DFT results

We ran GFN1-xTB (tight binding) on rhombohedral Al$_{3}$In$_{2}$P$_{2}$As$_{3}$ (space group R3m, No. 160) and found that its bulk modulus is 64 GPa.
We ran DFT (PBEsol) on tetragonal AlIn$_{2}$Sc$_{3}$ (space group P4/mmm, No. 123) and found that its bulk modulus is 76 GPa.
We ran hybrid DFT (HSE06) on tetragonal Al$_{4}$AsTe$_{3}$ (space group I4/mmm, No. 139) and found that its bulk modulus is 67 GPa.
We ran DFT (PBEsol) on chalcopyrite InAuTe$_{2}$ and found that its bulk modulus is 50 GPa.
We ran HISS on orthorhombic GaIr$_{2}$Y$_{2}$ (space group Immm, No. 71) and found that its bulk modulus is 138 GPa.
When Cs2Sn2O3 (space group R-3m) is calculated with GAM, the bulk modulus is 20 GPa.
We ran PET-OMAD-S (machine-learned potential) on orthorhombic MoV$_{3}$ (space group Immm, No. 71) and found that its bulk modulus is 186 GPa.
When monoclinic PdKRbBr$_{2}$Cl$_{2}$ (space group P2/m, No. 10) is calculated with PET-MAD-S 1.6 (machine-learned potential), the bulk modulus is 13 GPa.
We ran DFT (PBEsol) on LaAuOS (space group Cmme) and found that its bulk modulus is 85 GPa.
When tetragonal In$_{2}$Pd (space group P4/mmm, No. 123) is calculated with AM05, the bulk modulus is 79 GPa.
When defect chalcopyrite HgAl2Se4 (space group I-4) is calculated with PET-OMAD-S (machine-learned potential), the bulk modulus is 36 GPa. In experiments on it, the bulk modulus is 66 GPa (defect chalcopyrite).
When tetragonal CuAuY (space group I4mm, No. 107) is calculated with PET-OMAD-S (machine-learned potential), the bulk modulus is 99 GPa.
We ran MACE-MPA-0+D3(BJ) (machine-learned potential) on monoclinic BiSbTe$_{2}$I$_{2}$ (space group Pm, No. 6) and found that its bulk modulus is 28 GPa.
When Sr4MgTe5 (space group I4/mmm) is calculated with DFT (PBEsol), the bulk modulus is 37 GPa.
When tetragonal ZnTiSc (space group P4/nmm, No. 129) is calculated with DFT (PBEsol), the bulk modulus is 91 GPa.
When rhombohedral AlRbSe$_{2}$ (space group R$\bar{3}$m, No. 166) is calculated with DFT (PBEsol), the bulk modulus is 46 GPa.